First-principles data

[r2SCAN+SOC] HfZrC(11-20) surface in P3m1, thickness t = 6.5 Å: density of states within about 0.2 eV of the Fermi level = 0.956 states/eV per atom
[DFT-r2SCAN] Ga7P2As3Sb2 in P1, V_Sb× (site 1 of 2), supercell of 28 atoms: mean outward shift of the defect site's first shell of neighbours = -0.363 Å, largest shift of a host atom = 0.818 Å
[DFT-r2SCAN] GaAl2Sb3 in Cc, Te_Sb (site 1 of 3), 4.17% Te doping: lattice constant a = 7.561 Å, lattice constant b = 13.11 Å, lattice constant c = 7.571 Å, mean distance from the doped site to its 4 nearest neighbours = 2.770 Å, change in volume per atom = 0.812 %
[DFT-r2SCAN] CaPd4In2(100) surface in P42/mnm, thickness t = 7.8 Å: mean distance to the nearest neighbour = 2.659 Å, distance between the film's outermost nuclei = 6.896 Å, shortest distance between two atoms = 2.591 Å
[DFT-HSE06] ordered MnP0.5As0.5 in Pmn21: density of states within about 0.2 eV of the Fermi level = 0.402 states/eV per atom, spin polarisation near the Fermi level = -26.74 %, largest spin moment on one atom = 2.967 μB
[DFT-r2SCAN] In2CuMnS4 in I-42m, V_In×, 32-atom supercell, referenced to the pure elements: formation energy = -1.29 eV
[DFT-r2SCAN] Ge2O3, sheet: lattice constant a = 4.856 Å, height between the outermost atoms = 4.090 Å
[DFT (LDA)] ordered In0.875Al0.125As in R3m, V_As× (site 4 of 8), supercell of 48 atoms (remark: doubtful): net spin moment of the cell = 0.315 μB, largest spin moment on one atom = 0.052 μB
[DFT-r2SCAN] BaY4In5 in P4/mmm: lattice constant a = 3.829 Å, lattice constant c = 19.47 Å, density = 6.206 g/cm³, mean distance to the nearest neighbour = 3.292 Å, shortest distance between two atoms = 3.233 Å
[DD-RSH-CAM] La2OS2 in Ibam, Se_O, site fraction 1/6: calculated widest gap near the Fermi level = 2.024 eV, calculated gap between filled and empty levels = 2.024 eV
[TASK] Sc4PSe2S in P2/m, Cl substituting for S, 1 in 4: density of states within about 0.4 eV of the Fermi level = 0.446 states/eV per atom
[r2SCAN+rVV10] HfZr2TaSe8 in P2/m, S_Se (site 3 of 4), site fraction 1/16: substitution energy = -0.42 eV